Simulation summary

amorphous GaZnO_x (Ga/Zn = 5/1), O atom (bonded to 3 Ga; 2.61 Å from the defect) at interstitial H (charge -1; as H on metal; nearest metals Ga at 1.5 Å, Zn at 2.1 Å, Ga at 2.5 Å, Ga at 2.8 Å and Ga at 2.9 Å) | LAK on r²SCAN geometries (remark: such values missed their lab check; a learned potential made the glass; usually not the lowest form at this charge) | C_Q (e²qQ/h) of ¹⁷O 4.80 MHz
amorphous InGaZnO4 (cooled at 3 K/ps), O atom (bonded to 1 In, 1 Ga and 1 Zn at 1.81 to 2.03 Å), defect-free, quenched sample 6 | LAK on r²SCAN geometries (remark: such values missed their lab check; a learned potential made the glass) | C_Q (e²qQ/h) of ¹⁷O 4.47 MHz
amorphous In-Ga-Zn oxide (In:Ga:Zn = 1:3:2), O atom (bonded to 2 In and 1 Ga; 3.96 Å from the defect) at interstitial H (charge -1; as a hydroxyl; nearest metals Zn at 2.4 Å, Zn at 2.4 Å, Zn at 2.4 Å, Ga at 2.6 Å and In at 2.7 Å) | LAK on r²SCAN geometries (remark: such values missed their lab check; a learned potential made the glass; metals trap two of the electrons, and in HSE06 such forms are almost never as stable as charge +1; includes a lasting rearrangement of the glass) | C_Q (e²qQ/h) of ¹⁷O 3.63 MHz
amorphous GaZnO_x (Ga/Zn = 1/2), O atom (bonded to 1 Ga and 3 Zn; 3.46 Å from the defect) (the lower in coupling of 2 such) at an O vacancy holding two H (charge +2; as one H on metal and a hydroxyl; the missing O was bonded to 2 Ga and 1 Zn; nearest metals Ga at 1.9 Å, Ga at 1.9 Å, Ga at 2.9 Å, Zn at 3.0 Å and Zn at 3.3 Å) | HSE06 on r²SCAN geometries (remark: such values missed their lab check; a learned potential made the glass) | C_Q (e²qQ/h) of ¹⁷O -3.39 MHz